First-principles data

Formula	Case	Method	Remark	lg(k_f/s⁻¹) at 200 °C, site-normalised, unit coverages	lg(k_f/s⁻¹) at 300 °C, site-normalised, unit coverages	lg(k_f/s⁻¹) at 400 °C, site-normalised, unit coverages
reaction Ir(C2H4)2(acac)* + H* → Ir(C2H4)2* + Hacac* on Ir(211) precovered with 5.5 H per nm²	1.82 nm² cell, Hacac: acetylacetone (enol), acac: acetylacetonate	harmonic transition-state theory on rev-vdW-DF2	this method missed its lab check on clean surfaces' barriers; the barrier may be too low, as DFT didn't follow the whole path; DFT didn't follow the whole path; may be too fast, as any rise to the separated fragments isn't counted	5.7	7.1	8.1